Calculated properties

TiPtHg (space group P4/nmm); r²SCAN+SOC; DOS within ~0.2 eV of E_F: 0.783 states/eV per atom
ScTa3Nb4 (space group P4/mmm); DFT-HSE06; DOS within ~0.2 eV of E_F: 1.153 states/eV per atom
Sr2Li3Al4Si (space group P-4m2); DFT-r2SCAN; DOS within ~0.2 eV of E_F: 0.383 states/eV per atom
Ti2VAu (space group P4/mmm); DFT-PBEsol (remark: doubtful: the average over energy may be far from the value at the Fermi level itself, and can even change the other way); DOS within ~0.2 eV of E_F: 1.056 states/eV per atom
Ni3PtAl4 (space group Pmmm); DFT-HSE06; DOS within ~0.2 eV of E_F: 0.237 states/eV per atom
PtNi5 (space group P-6m2), +1.5% biaxial strain in the (0001) plane, other dimensions held; DFT (LDA); DOS within ~0.2 eV of E_F: 2.019 states/eV per atom; spin polarization around the Fermi energy: -80.30 %; highest spin magnetic moment among all atomic sites: 0.667 Bohr magnetons; energy relative to the unstrained structure: 8.298 meV per atom; average in-plane stress (σ_xx + σ_yy)/2 (tensile > 0): 7.923 GPa
Rh2LiSi2 (space group P4/mbm); DFT (LDA); DOS within ~0.2 eV of E_F: 0.229 states/eV per atom
BaMgGe (space group P4/nmm); DFT-r2SCAN; DOS within ~0.2 eV of E_F: 0.084 states/eV per atom
AuPt2Zn (space group I-4m2), -2% biaxial strain parallel to (001); DFT-PBEsol; DOS within ~0.2 eV of E_F: 0.680 states/eV per atom; average electron speed at the Fermi level: 3.893 10⁵ m/s; energy relative to the unstrained structure: 6.391 meV per atom; average in-plane stress (σ_xx + σ_yy)/2 (tensile > 0): -3.442 GPa
L12 ZrPt3 (space group Pm-3m), -0.75% biaxial strain parallel to (001); MS-B86bl; DOS within ~0.2 eV of E_F: 0.122 states/eV per atom; energy relative to the unstrained structure: 2.250 meV per atom; average in-plane stress (σ_xx + σ_yy)/2 (tensile > 0): -3.018 GPa
Ti3W (space group Immm); AM05; DOS within ~0.2 eV of E_F: 1.448 states/eV per atom; average electron speed at the Fermi level: 2.702 10⁵ m/s
IrCu2Al3 (space group Cmmm); WC; DOS within ~0.2 eV of E_F: 0.243 states/eV per atom
Ti2RhPtPb2 (space group P-6m2); WC; DOS within ~0.2 eV of E_F: 0.762 states/eV per atom
Sn2Te (space group P63/mmc), in the Pt2Te lattice; DFT-PBEsol; DOS within ~0.2 eV of E_F: 0.482 states/eV per atom; directionally averaged bare plasma frequency: 9.526 eV; intraband plasma frequency ω_p (E ∥ ab): 8.871 eV; Drude plasma energy ħω_p along the c axis: 10.72 eV; bulk resistivity × MFP, directional mean: 7.081 10⁻¹⁶ Ω m²; in-plane ρ_0 × λ (⊥ c): 7.852 10⁻¹⁶ Ω m²
Ti4NiPd (space group Cmmm); DFT-HSE06; DOS within ~0.2 eV of E_F: 0.508 states/eV per atom; shear modulus (VRH average): 68.56 GPa; aggregate Young's modulus Y (VRH): 179.4 GPa; isotropic Poisson ratio (VRH): 0.308; isotropic aggregate V_P: 6.167 km/s; isotropic aggregate V_S: 3.247 km/s
Nb3C2 (space group R3m); DFT-HSE06; DOS within ~0.2 eV of E_F: 0.366 states/eV per atom